Computed values

1. gas-phase dissociative ionization e⁻ + Ir(allyl)2 → Ir(allyl) + allyl⁺ + 2 e⁻: B2GP-PLYP-D3(BJ)//ωB97X-D3(BJ) (remark: not checked against measurements) thermochemical threshold at 0 K 11.56 eV
2. w-GaN:Sc with Sc at 41.7% of cation sites, located in every other (0001) cation plane, stress-free, Ga28Sc20N48 cell, single domain: r2SCAN+rVV10 electronic (clamped-ion) part of the piezoelectric coefficient e33 -0.92 C m⁻², e33 (internal-strain contribution) 2.38 C m⁻², frozen-ion elastic constant C33 334 GPa